First-principles data

r2SCAN+D3(BJ)-ATM+SOC predicts that a neutral Se interstitial in Sb2Se (space group P-3m1) (36-atom cell, Se-rich) (remark: doubtful: it includes the strain energy of another functional's geometry) has an E_form of 1.52 eV.

vdW-DF predicts that a (001)-oriented monoclinic Ag1 Au1 Sn2 surface (space group P21/m, monoclinic) (14.1 Å thin film) (remark: doubtful: it includes the strain energy of another functional's geometry) has a specific surface energy of 0.48 J/m^2.

r²SCAN gives full-Heusler TiFe2Si a B0 of 251 GPa.

HSE predicts that a (001)-oriented tetragonal Ge1 Ru1 Si1 surface (space group P4/nmm, tetragonal) (10.7 Å thin film) (remark: doubtful) has a DOS near EF (about ±0.2 eV) of 0.247 states/eV per atom.